Calculated properties

[HSE] YbCdPb (space group P-62m): theoretical band gap = 0.00 eV
[r²SCAN+rVV10] rock-salt ClRb (space group Fm-3m): mean Bader charge (Rb) = 0.85 e, mean Bader charge (Cl) = -0.85 e
[r²SCAN+rVV10] Bi2HfSr (space group R-3m): absorption of a small sphere in water (400 to 700 nm) = 15 μm²/μm³, absorption of a small sphere in water (700 to 1350 nm) = 4.9 μm²/μm³
[r²SCAN] AlHfPd6 (space group P4/mmm): elastic constant (C11) = 308 GPa, elastic constant (C12) = 101 GPa, elastic constant (C13) = 154 GPa, elastic constant (C33) = 250 GPa, elastic constant (C44) = 103 GPa, elastic constant (C66) = 20.3 GPa
[r²SCAN+U] Eu2MnO7Sb (space group Imma): sizes of spin moments (with spin-orbit coupling, Eu) = 6.04 μB, sizes of spin moments (with spin-orbit coupling, Mn) = 3.26 μB, net spin moment (with spin-orbit coupling) = 15.95 μB per formula unit
[r²SCAN] LaMgPt2Sc (space group I-4m2): volume = 21.9 Å³/atom
[r²SCAN] Ag3In2La (space group Cmmm): shear modulus = 34.5 GPa, Young's modulus = 90.1 GPa, Poisson ratio = 0.31, density = 8.45 g/cm³, hydrostatic bulk modulus = 77.0 GPa, universal anisotropy index = 0.11
[r²SCAN] Ge2PtY (space group Immm): permittivity at 633 nm (ε1) = 5.8, permittivity at 633 nm (ε2) = 20
[r²SCAN+rVV10] RbCmS2 (space group P63/mmc): mean Bader charge (Rb) = 0.80 e, mean Bader charge (Cm) = 1.86 e, mean Bader charge (S) = -1.33 e
[r²SCAN] Cr4PdRh (space group F-43m): states at the Fermi level = 0.81 per eV per atom
[r²SCAN] Cu5NiZn6 (space group Immm): field gradient Vzz (Ni) = -0.34 ×10²¹ V/m², field gradient's asymmetry (Ni) = 0.20, quadrupole coupling size (Ni) = 1.32 MHz, highest NQR line (Ni) = 0.663 MHz
[r²SCAN] CrMn2SSe3 (space group Cm) (remark: metallic, and in good metals electrons carry most of the heat): bulk over shear modulus = 2.00, longitudinal sound speed = 4.32 km/s, transverse sound speed = 2.37 km/s, mean sound speed = 2.64 km/s, Debye temperature = 291 K, minimum lattice thermal conductivity = 0.69 W/(m K)
[r²SCAN] F6Fr2KRu (space group Fm-3m): electron density of states mass = 6.7 m_e, effective density of conduction states at 300 K = 4.3e+20 per cm³, distance to the next conduction band of its spin = 1.69 eV, distance to the conduction bottom of the other spin = 1.55 eV, hole mass = 35 m_e, hole density of states mass = 24 m_e
[r²SCAN] Al3PdSc (space group Pnma): nearest neighbours (Pd–Al) = 2.43 Å, nearest neighbours (Sc–Al) = 2.97 Å
[r²SCAN] In5LaRu (space group P4/mmm): states at the Fermi level = 0.37 per eV per atom
[r²SCAN] La5NS4 (space group R-3m): resistivity times mean free path along worst axis = 18.3 ×10⁻¹⁶ Ω m²
[r²SCAN shifted to the HSE06 gap] MgN2Ti (space group R-3m): refractive index at long wavelengths = 2.96, electronic permittivity = 8.76, refractive index at 589 nm = 3.34, birefringence at long wavelengths = 0.418, birefringence at 589 nm = 0.626, onset of direct absorption at 1 per μm = 2.56 eV
[r²SCAN] Ba2PtCuAl4 (space group Amm2): resistivity times mean free path along worst axis = 30.5 ×10⁻¹⁶ Ω m²
[r²SCAN+rVV10] BiCaCuSe3 (space group P2_1/m): elastic constant (C44) = 15.6 GPa, elastic constant (C55) = 22.0 GPa, elastic constant (C66) = 39.5 GPa, elastic constant (C15) = -2.9 GPa, elastic constant (C25) = -1.5 GPa, elastic constant (C35) = -2.8 GPa
[r²SCAN+rVV10] AsSnSr (space group P4/nmm): permittivity at 633 nm (ε1) = 5.2, permittivity at 633 nm (ε2) = 10
[r²SCAN] RhSeZr3 (space group Cmcm): electrons per atom (filled shells, Zr 4d) = 3.0, band centre from the Fermi level (filled shells, Zr 4d) = -2.30 eV, electrons per atom (filled shells, Rh 4d) = 8.2, band centre from the Fermi level (filled shells, Rh 4d) = -3.28 eV, electrons per atom (filled shells, Se 4p) = 4.4, band centre from the Fermi level (filled shells, Se 4p) = -5.41 eV
[r²SCAN] Al3Cu2Ru (space group P4/mmm): bulk modulus = 159 GPa
[HSE] GdLiO2 (space group P2_1/c): theoretical least direct gap = 5.33 eV
[r²SCAN] CaCu3Ga2 (space group P6/mmm): states at the Fermi level per eV per atom of its element (Ca 3d) = 0.52, states at the Fermi level per eV per atom of its element (Cu 3d) = 0.084, states at the Fermi level per eV per atom of its element (Ga 4s) = 0.050, states at the Fermi level per eV per atom of its element (Ga 4p) = 0.39
[r²SCAN+rVV10] Cs4Au6Se5 (space group P31m): electrons per atom (filled shells, Cs 5p) = 6.0, band centre from the valence band top (filled shells, Cs 5p) = -8.19 eV, electrons per atom (filled shells, Au 5d) = 9.6, band centre from the valence band top (filled shells, Au 5d) = -3.01 eV, electrons per atom (filled shells, Se 4p) = 4.8, band centre from the valence band top (filled shells, Se 4p) = -2.30 eV
[r²SCAN] Fe6GeMn (space group P-6m2): states at the Fermi level per eV per atom of its element (Mn 3d) = 0.30, states at the Fermi level per eV per atom of its element (Fe 3d) = 0.47, states at the Fermi level per eV per atom of its element (Ge 4s) = 0.021, states at the Fermi level per eV per atom of its element (Ge 4p) = 0.35
[r²SCAN] Na3Mn2PuSe6 (space group C2/m): band centre from the Fermi level (filled shells, Se 4p) = -2.53 eV
[r²SCAN] Ge3Pt4SbSr2 (space group P-4m2): quadrupole coupling size (Sb) = 218 MHz, highest NQR line (Sb) = 65.3 MHz
[r²SCAN+rVV10] YB (space group Cmcm): resistivity times mean free path along worst axis = 17.2 ×10⁻¹⁶ Ω m²
[r²SCAN] Sc2Pt4Ga3 (space group C2/m): states at the Fermi level = 0.26 per eV per atom
[r²SCAN+rVV10] CeSbOS2 (space group P21/m): states at the Fermi level = 0.66 per eV per atom
[r²SCAN+rVV10] C22H16AgN2O8S8 (space group P-1): absorption of a small sphere in water (400 to 700 nm) = 4.1 μm²/μm³, absorption of a small sphere in water (700 to 1350 nm) = 3.0 μm²/μm³